Within r2SCAN, Cs₄(HSeO₄)₂(H₃AsO₄)(SeO₄) in P2₁ is found to have a stiffness matrix element C44 of 9.3 GPa, a stiffness matrix element C55 of 8.2 GPa, a stiffness matrix element C66 of 7.5 GPa, a stiffness matrix element C15 of 2.6 GPa, a stiffness matrix element C25 of -3.1 GPa and a stiffness matrix element C35 of 1.9 GPa. Within r2SCAN, Zr₅Ni in P4/mmm is found to have a stiffness matrix element C11 of 175 GPa, a stiffness matrix element C12 of 56.2 GPa, a stiffness matrix element C13 of 85.8 GPa, a stiffness matrix element C33 of 127 GPa, a stiffness matrix element C44 of 50.2 GPa and a stiffness matrix element C66 of 26.9 GPa. CaAl₂Ge₂ in P3̄m1 was studied in r2SCAN, where its stiffness matrix element C11 equals 149 GPa, its stiffness matrix element C12 equals 36.4 GPa, its stiffness matrix element C13 equals 26.1 GPa, its stiffness matrix element C33 equals 111 GPa, its stiffness matrix element C44 equals 41.5 GPa and its stiffness matrix element C14 equals 7.4 GPa. ZrPtZn₃ in P2₁/m was studied in r2SCAN, where its stiffness matrix element C44 equals 65.5 GPa, its stiffness matrix element C55 equals 38.8 GPa, its stiffness matrix element C66 equals 92.8 GPa, its stiffness matrix element C15 equals -23.5 GPa, its stiffness matrix element C25 equals 1.5 GPa and its stiffness matrix element C35 equals -4.4 GPa.